| Crystal | Space group | Case | Method | Remark | Result |
|---|---|---|---|---|---|
| Ag₃Li₃Sn | R3m | - | r²SCAN+rVV10 | - | rigidity modulus 17 GPa; elastic modulus (E) 45 GPa |
| Sr₃Te₄ | C2/m | - | r²SCAN+rVV10 | - | average volume per atom 38.0 Å^3/atom |
| Ca16HfGe15O48 | P-1 | - | r²SCANh | - | formation energy -2.55 eV per atom |
| Ba₇BiO₃₂Sr₈ | P1 | - | DFT (r2SCAN) | - | ρ 5.24 g/cc; formation energy with respect to competing phases 75 meV per atom; cohesive energy of the solid 4.51 eV per atom |
| InNi₂Zr₂ | P4/mbm | (2 0 1) surface plane, spin-restricted | DFT (r2SCAN) | - | WF 3.91 eV |
| Hg₃KPd₂ | P6/mmm | - | DFT (r2SCAN) | - | net magnetic moment μ 0.00 μB per atom |
| Fe₅Ge₃Mn | P-31m | - | DFT (r2SCAN) | the magnetic order is undecided | maximum local magnetic moment 3.43 Bohr magnetons; saturation magnetic polarisation Js 1.16 T; abs((N_↑ − N_↓)/(N_↑ + N_↓)) at EF 43 %; energy of the lowest non-ferromagnetic order relative to the ferromagnetic state -18 meV per magnetic atom |
| Al₂Ni | I4/mmm | - | DFT (r2SCAN) | - | ρ 4.19 g/cc; formation energy with respect to competing phases 59 meV per atom; cohesive energy of the solid 4.42 eV per atom; electronic density of states at the Fermi level N(EF) 0.37 per eV per atom |
| GaSiTe | R-3m | - | hybrid DFT (HSE06) | - | theoretical Eg (direct) 1.62 eV |
| Y3MnCo8 | R3m | - | DFT (r2SCAN) | - | maximum local magnetic moment 3.96 Bohr magnetons; saturation magnetic polarisation Js 0.94 T; abs((N_↑ − N_↓)/(N_↑ + N_↓)) at EF 56 %; energy of the lowest non-ferromagnetic order relative to the ferromagnetic state 20 meV per magnetic atom |
| TlBiF4 | P21/m | - | r²SCAN+rVV10 | - | net magnetic moment μ 0.00 μB per atom |
| Sc2ZrN3 | Immm | - | DFT (r2SCAN) | - | equilibrium crystal shape (ECS) elongation 1.01; particle flatness (Wulff model) 1.001; weighted surface energy of the Wulff shape 1.48 J/m^2; energy of formation for a particle 5 nanometres in size -1.986 eV per atom; sphericity of the Wulff shape 0.81 |
| CTiV | I-42d | (1 1 2) surface plane | DFT-PBEsol | - | E_surf 3.04 J/m^2 |
| La₄SSb₃ | R-3m | (01-18) surface plane | RPBE | - | nitrogen adsorption energy calculated with the RPBE functional 0.37 eV |
| BW | I4₁/amd | - | DFT (r2SCAN) | - | average volume per atom 14.6 Å^3/atom |
| CN₄Th₂ | P-3m1 | (01-11) surface plane | DFT (r2SCAN) | - | molecular H₂ adsorption energy (DFT, r2SCAN) -0.10 eV |